{"formula": "monoclinic IrRuSe4", "sg": "P21/c, No. 14", "xc": "DFT (PBEsol)", "energy of mixing from RuSe2 and IrSe2 in the Pa-3 structure [meV/atom]": -3.451}